compound, method, shortest bond from adsorbate Nb to surface Si [Å], shortest bond from adsorbate Nb to surface Nb [Å], shortest bond from adsorbate C to surface Si [Å], shortest bond from adsorbate C to surface Nb [Å], longest Nb-C bond length within the adsorbate [Å], longest C-C bond length within the adsorbate [Å]
Nb(cyclo[CCHCHCHCH])Cp adsorbed on Si-terminated NbSi2(10-12), rev-vdW-DF2, 2.70, 2.96, 1.94, 2.44, 2.44, 1.48